Calculated properties

1. monoclinic Bi2O10SeTe2 [No. 15]: DFT-r2SCAN magnetic moment 0.00 μB per atom
2. tetragonal AuI4In [No. 82]: r²SCAN+rVV10 magnetic moment 0.00 μB per atom